DFT results

We ran r2SCAN-D4//ωB97X-D3(BJ) on the gas-phase DEA reaction MgH(NH2) + e⁻ → Mg(NH2) + H⁻ (remark: not checked against measurements) and found that its 0 K thermochemical threshold energy is 2.17 eV.

We ran B2GP-PLYP-D3(BJ)//ωB97X-D3(BJ) on the gas-phase electron-impact dissociative ionization e + MoO2FCl → MoO2Cl⁺ + F + 2e (remark: not checked against measurements) and found that its 0 K thermochemical threshold energy is 14.70 eV.

When the OH⁻ + TaF4 fragmentation channel in DEA to gaseous TaF4(OH) is calculated with r2SCAN-D4//ωB97X-D3(BJ) (remark: not checked against measurements), the 0 K thermochemical threshold energy is 3.38 eV.

We ran r2SCAN-D4//ωB97X-D3(BJ) on the gas-phase ion-pair formation e⁻ + MnBr(CO)4 → Mn(CO)4⁺ + Br⁻ + e⁻ (remark: not checked against measurements; a ground state's spin is unsure) and found that its 0 K thermochemical threshold energy is 7.93 eV.

We ran PBE0-D3(BJ)//ωB97X-D3(BJ) on the gas-phase ion-pair formation e⁻ + SnCl(OEt) → Sn(OEt)⁺ + Cl⁻ + e⁻ (remark: not checked against measurements) and found that its 0 K thermochemical threshold energy is 7.02 eV.

When the gas-phase ion-pair formation e⁻ + CoF → Co⁺ + F⁻ + e⁻ is calculated with PBE0-D3(BJ)//ωB97X-D3(BJ) (remark: not checked against measurements; a ground state's spin is unsure), the 0 K thermochemical threshold energy is 8.93 eV.

We ran ωB97M-V//ωB97X-D3(BJ) on the gas-phase dissociative electron attachment e⁻ + Si(allyl)(OMe)3 → Si(OMe)3 + allyl⁻ (remark: not checked against measurements) and found that its 0 K thermochemical threshold energy is 3.04 eV.

When the gas-phase dissociative ionization e⁻ + InMe2(OAc) → InMe(OAc) + CH3⁺ + 2 e⁻ is calculated with r2SCAN-D4//ωB97X-D3(BJ) (remark: not checked against measurements), the 0 K thermochemical threshold energy is 12.64 eV.